Q: What does r2SCAN give for the complex formed by C on the Si site and an O-for-C substitution in zinc-blende carborundum (3C polytype, charge +2, C3v symmetry, local vibrational mode: the only one, 2-fold degenerate) (remark: may lie within the host's longitudinal optical band)?
A: The fraction of the mode's kinetic energy localized on the defect's C atom is 0.53, the modal kinetic energy fraction (one C at 1.52 Å from the defect C) is 0.11, the fraction of the mode's kinetic energy on one C atom 1.53 Å from the defect C (larger fraction of 2 such atoms) is 0.11 and the fractional contribution to the mode kinetic energy from the lesser contributor of 2 carbon atoms 1.53 Å from the defect's carbon is 0.10.

Task: estimate the r2SCAN result for Be on Ga's site next to S on N's site in wurtzite GaN (space group P63mc) (charge 0, Cs symmetry, local vibrational mode: the 5th highest of 5, mostly of atoms other than the defect's Be, in a phonon gap).
Answer: fractional contribution to the kinetic energy of the mode from one sulfur atom located 2.14 Å from the defect beryllium 0.45, normalized kinetic energy distribution (KED) weight of the Ga atom contributing most to the mode out of 3 nearby 0.10, squared amplitude of the normalised mass-weighted eigenvector on a nearby Ga atom (2nd largest value among 3 such atoms) 0.09 and squared amplitude of the normalized mass-weighted eigenvector on a nearby Ga atom (3rd largest value among 3 such atoms) 0.09

Q: What does r2SCAN give for the complex formed by a B-for-Mg substitution and a B-for-Mg substitution in magnesium monoxide (MgO) (charge -1, C2v symmetry, local vibrational mode: the 4th highest of 5, shared by the defect's B and B)?
A: The fraction of the mode's kinetic energy on one of the two B atoms of the defect is 0.33, the fractional contribution to the mode's kinetic energy from the defect's other boron atom is 0.31, the kinetic energy distribution (KED) fraction for the more strongly contributing of 2 O atoms located 1.51 Å from the defect B is 0.10, the fractional contribution to the mode's kinetic energy from the smaller contributor of 2 oxygen atoms 1.51 Å from the defect's boron is 0.10, the kinetic energy distribution (KED) fraction for the more strongly contributing of 2 O atoms located 1.45 Å from the defect B is 0.02 and the fractional contribution to the mode's kinetic energy from the smaller contributor of 2 oxygen atoms 1.45 Å from the defect's boron is 0.02.

Q: What does r2SCAN give for the complex formed by a P-for-Ge substitution and the O interstitial in zinc-blende Si0.5Ge0.5 (space group F-43m, #216) (an ordered alloy, charge -1, C2v symmetry, local vibrational mode: the 4th highest of 8)?
A: The fraction of the mode's kinetic energy localized on the defect's P atom is 0.36, the kinetic energy fraction of the mode localized on the larger contributor of the 2 Si neighbors at 2.28 Å from the defect P is 0.18, the fraction of the mode's kinetic energy on a Si atom 2.28 Å from the defect's P atom (smaller fraction of 2 such atoms) is 0.18, the kinetic energy fraction of the mode localized on the larger contributor of the 2 Si neighbors at 1.72 Å from the defect O is 0.06, the fraction of the mode's kinetic energy on a Si atom 1.72 Å from the defect's O atom (smaller fraction of 2 such atoms) is 0.06 and the tilt of the defect P atom's oscillation direction away from ⟨100⟩ is 0 degrees.

Q: What does r2SCAN give for the complex formed by the H interstitial and the O self-interstitial in hexagonal lanthanum sesquioxide (charge +1, at a 6-fold site of O, C1 symmetry, local vibrational mode: the 4th highest of 4, a bend or wag of H across its bond to O) (remark: may lie within the host's longitudinal optical band)?
A: The fraction of the mode's kinetic energy localized on the defect's H atom is 0.55, the fractional contribution to the mode kinetic energy from an O atom in the neighbourhood of the defect is 0.06, the fractional contribution to the kinetic energy of the mode from one oxygen atom located 0.97 Å from the defect hydrogen is 0.05 and the polar angle θ of the displacement relative to c (defect H) is 49 degrees.

Q: What does r2SCAN give for the complex formed by a Si-for-Hf substitution and a Si-for-Hf substitution in ferroelectric orthorhombic hafnium(IV) oxide (charge -2, C1 symmetry, local vibrational mode: the highest of 7)?
A: The E_kin(atom)/E_kin(mode) for the defect Si closer to its nearest O is 0.36, the fractional contribution to the kinetic energy of the mode from one oxygen atom located 1.66 Å from the defect silicon is 0.28, the fractional contribution to the kinetic energy of the mode from one oxygen atom located 1.63 Å from the defect silicon is 0.22, the fractional contribution to the kinetic energy of the mode from one oxygen atom located 1.69 Å from the defect silicon is 0.03, the fractional contribution to the kinetic energy of the mode from one oxygen atom located 1.64 Å from the defect silicon is 0.03 and the fraction of the mode's kinetic energy on the defect Si atom that is farther from its nearest O is 0.02.

Q: What does r2SCAN give for Ge on Al's site next to interstitial N in wurtzite AlN (space group P63mc) (charge -2, Cs symmetry, local vibrational mode: the 2nd highest of 2) (remark: may lie within the host's longitudinal optical band)?
A: The fraction of the mode's kinetic energy localized on the defect's N atom is 0.44, the mode KE fraction on an N neighbour at 2.46 Å from the defect N (higher value of 2 such neighbours) is 0.18, the fraction of the mode's kinetic energy on an N atom 2.46 Å from the defect N (smaller fraction of 2 such atoms) is 0.17, the mode kinetic energy fraction on N at 2.38 Å from the defect's N is 0.04, the fractional contribution to the mode kinetic energy from a Ge neighbour 1.77 Å away from the N of the defect is 0.03 and the polar angle θ of the displacement relative to c (defect N) is 40 degrees.

Q: What does r2SCAN give for the complex formed by a Se-for-S substitution and the H interstitial in 2H-moly disulfide (2H polytype, at the measured lattice, charge 0, C1 symmetry, local vibrational mode: the 3rd highest of 3, a bend or wag of H across its bond to S)?
A: The fraction of the mode's kinetic energy localized on the defect's H atom is 0.95 and the polar angle θ of the displacement relative to c (defect H) is 86 degrees.